Simulation summary

Crystal & Space group & Theory & Remark & Result \\
\hline
Sr$_3$Al$_2$VO$_9$ & P$\bar{3}$m1 & DFT (r2SCAN) & metallic, and in good metals electrons carry most of the heat & Pugh's ductility index (B/G) 1.63; longitudinal wave velocity 7.98 km/s; shear wave velocity 4.64 km/s; average sound velocity 5.15 km/s; Debye temperature 690 K; κ$_{min}$ 1.9 W/(m K) \\
C11H9Cl2NO2 & P-1 & r²SCAN+rVV10 & - & hole mass 17° off the bc-plane normal 4.1 m0; m$_h$* (4° from b) 7.8 m0; hole effective mass at 5 degrees from the direction perpendicular to the ab plane 39 m0 \\
C$_4$H$_6$N$_2$O$_6$ & P$\bar{1}$ & r²SCAN+rVV10 & - & modulus of rigidity 8.9 GPa; E 23.4 GPa; Poisson's ratio σ 0.31; density 1.90 g cm⁻³; K 17.2 GPa; universal anisotropic index 6.0 \\
Cs$_8$ZrMo$_6$O$_{24}$ & C2/m & r²SCAN shifted to the HSE06 gap & - & long-wavelength refractive index 1.82; optical dielectric constant 3.32; real refractive index (589 nm) 1.86; birefringence Δn at long wavelengths 0.025; birefringence Δn at 589 nm 0.026; Abbe value 34 \\
SrPdO(PO$_4$) & C2/c & DFT (r2SCAN) & - & bare conduction-electron plasma energy E$_p$ 1.76 eV; minimum unscreened ħω_p over polarizations 0.30 eV; energy of the lowest plasmon mode 1.38 eV; width of the transparency window above the plasmon 0.67 eV; opaque-surface solar absorptance α$_{sol}$ 78 %; T$_{lum}$ (film thickness 10 nm) 70 % \\
K$_2$CaCuBr$_5$ & Cmc2$_1$ & r²SCAN+rVV10 & - & main component V$_{zz}$ of the EFG tensor at Ca -1.09 ×10²¹ V/m²; quadrupole asymmetry parameter for calcium 0.65; modulus of the calcium nuclear quadrupole coupling e²Qq/h 1.08 MHz; highest pure quadrupole resonance frequency of calcium 0.220 MHz; main component V$_{zz}$ of the EFG tensor at Cu 3.67 ×10²¹ V/m²; quadrupole asymmetry parameter for copper 0.44 \\
Na$_3$Mn$_2$PuO$_6$ & C2/m & r²SCAN+U shifted to the HSE06 gap & - & calculated excess of the optical onset over the energy gap 0.02 eV; E$_{onset}$ (direct absorption, α = 10/μm) 1.98 eV; direct absorption coefficient at 589 nm 11 per μm; ideal solar cell efficiency for a 0.5 μm thick absorber with direct absorption only 19.7 % \\
Ca3In2NpN6 & C2/m & DFT (r2SCAN) & - & electron effective mass for density of states calculations 4.0 m0; electron effective density of states (Nc) at 300 K 2e+20 per cm³; energy of the next same-spin conduction band above the lowest conduction band 0.01 eV; effective mass (holes) 6.2 m0; density-of-states mass m$_d$* for holes 11 m0; N$_V$ (300 K) 8.9e+20 per cm³ \\
RhPd3B2 & Pm & DFT (r2SCAN) & - & plasma energy ħω_p 5.09 eV; square root of the mean-square Fermi velocity 7.12 ×10⁵ m/s; ρ$_0$ × λ 14.1 ×10⁻¹⁶ Ω m²; smallest intraband plasma frequency 3.54 eV; max. plasma freq. 6.04 eV; ρλ product along the best axis 9.89 ×10⁻¹⁶ Ω m² \\
CuMg$_5$Ni$_2$O$_8$ & P4/mmm & r²SCAN+U & - & bulk modulus B 181 GPa \\
CaY2Se4 & Pnma & r²SCAN+rVV10 & - & formation energy -2.24 eV atom⁻¹ \\
Mg$_6$RuZn$_{12}$ & R$\bar{3}$ & DFT (r2SCAN) & - & real part of the dielectric constant at a wavelength of 633 nm -18; imaginary part of the dielectric function at 633 nm 25 \\
NaFe$_2$Cl$_8$ & C2/m & r²SCAN+U+rVV10 & - & volume 28.4 A^3/atom \\
Sc$_2$Pd$_3$Si$_4$ & Cmce & DFT (r2SCAN) & - & ε$_2$ at 3 eV excluding the intraband (Drude) term 13; ε$_2$ at 5 eV excluding the intraband (Drude) term 8.7 \\
FrBa$_2$Cr$_2$F$_{11}$ & I4/mmm & r²SCAN+U & - & largest local spin moment inside an integration sphere 2.39 μB \\
Ti4SnC2S & P-6m2 & DFT (r2SCAN) & - & volume 13.7 A^3/atom \\
Lu$_3$Os & Pnma & DFT (r2SCAN) & - & single-crystal elastic constant C11 119 GPa; single-crystal elastic constant C12 59.4 GPa; single-crystal elastic constant C13 64.9 GPa; single-crystal elastic constant C22 131 GPa; single-crystal elastic constant C23 47.5 GPa; single-crystal elastic constant C33 114 GPa \\
CrB-type HfAl & - & DFT (r2SCAN) & - & bare conduction-electron plasma energy E$_p$ 4.81 eV; minimum unscreened ħω_p over polarizations 3.55 eV; energy of the lowest plasmon mode 17.22 eV; opaque-surface solar absorptance α$_{sol}$ 46 %; T$_{lum}$ (film thickness 10 nm) 27 %; hyperbolic bandwidth 0.00 eV \\
ScZrCo4 & F-43m & DFT (r2SCAN) & - & main component V$_{zz}$ of the EFG tensor at Sc 0.00 ×10²¹ V/m²; main component V$_{zz}$ of the EFG tensor at Zr 0.00 ×10²¹ V/m²; main component V$_{zz}$ of the EFG tensor at Co -4.91 ×10²¹ V/m²; quadrupole asymmetry parameter for cobalt 0.00; modulus of the cobalt nuclear quadrupole coupling e²Qq/h 49.9 MHz; highest pure quadrupole resonance frequency of cobalt 10.7 MHz \\
La$_2$Rh$_4$CuGa$_3$ & P$\bar{4}$m2 & DFT (r2SCAN) & - & electron occupation of the 3d subshell per copper atom 9.7; occupied Cu 3d band center relative to the Fermi level -2.64 eV; electron occupation of the 4s subshell per gallium atom 1.2; occupied Ga 4s band center relative to the Fermi level -6.82 eV; electron occupation of the 4p subshell per gallium atom 2.0; occupied Ga 4p band center relative to the Fermi level -2.88 eV \\
Sr$_2$P$_2$O$_7$ & C2/m & DFT (r2SCAN) & - & electron mass 12° off the [10$\bar{1}$] direction 0.48 m0; effective electron mass in the b direction 0.53 m0; electron mass 11° off the [101] direction 0.55 m0 \\
SnP$_2$N$_4$ & Cmm2 & DFT (r2SCAN) & - & c-axis hole effective mass 1.7 m0; m*$_h$,b 2.5 m0; effective mass of holes in the a direction 4.3 m0 \\
K$_3$IrO$_3$ & P6$_3$/mmc & hybrid DFT (HSE06) & - & calculated minimum direct band gap 2.57 eV; calculated fundamental gap including spin–orbit effects 2.53 eV; calculated smallest same-k valence-to-conduction gap with SOC 2.53 eV \\
CuSc$_2$B$_4$O$_{10}$ & P2$_1$/c & r²SCAN+U & - & electron occupation of the 2p subshell per oxygen atom 4.9; band center ε_2p − E$_{VBM}$ of occupied O states -3.54 eV \\